Calculated properties

Crystal  Space group  Functional  Remark  Result
CuFeSeS  I2_12_12_1, #24  r2SCAN  -  maximum on-site magnetic moment 3.37 μ_B; magnetic polarization J 0.00 T; energy of the lowest non-ferromagnetic order relative to the ferromagnetic state -366.6 meV per magnetic atom
KCuCrS3  Cmcm, #63  r2SCAN  -  maximum on-site magnetic moment 2.72 μ_B; magnetic polarization J 0.21 T; absolute spin polarisation at the Fermi level 77 %; energy of the lowest non-ferromagnetic order relative to the ferromagnetic state 2 meV per magnetic atom
LiMgFeF6  R3, #146  r2SCAN+U  -  maximum on-site magnetic moment 4.08 μ_B; magnetic polarization J 0.00 T; energy of the lowest non-ferromagnetic order relative to the ferromagnetic state -0.6 meV per magnetic atom
ScCrV2O6  R3, #146  r2SCAN+U  -  maximum on-site magnetic moment 2.43 μ_B; magnetic polarization J 0.00 T; energy of the lowest non-ferromagnetic order relative to the ferromagnetic state -8.5 meV per magnetic atom
Fe2Cl3  Cm, #8  r2SCAN+U+rVV10  -  maximum on-site magnetic moment 3.37 μ_B; magnetic polarization J 0.00 T; absolute spin polarisation at the Fermi level 0.0 %; energy of the lowest non-ferromagnetic order relative to the ferromagnetic state -10 meV per magnetic atom
LiFeS2  I-42d  r2SCAN  -  maximum on-site magnetic moment 3.44 μ_B; magnetic polarization J 0.00 T; energy of the lowest non-ferromagnetic order relative to the ferromagnetic state -490 meV per magnetic atom
VFe4B8  Immm, #71  r2SCAN  -  maximum on-site magnetic moment 2.47 μ_B; magnetic polarization J 0.00 T; absolute spin polarisation at the Fermi level 0.0 %; energy of the lowest non-ferromagnetic order relative to the ferromagnetic state -30 meV per magnetic atom
LuNpO4  P4/mmm  r2SCAN  the magnetic order is undecided  maximum on-site magnetic moment 1.91 μ_B; magnetic polarization J 0.32 T; energy of the lowest non-ferromagnetic order relative to the ferromagnetic state 1 meV per magnetic atom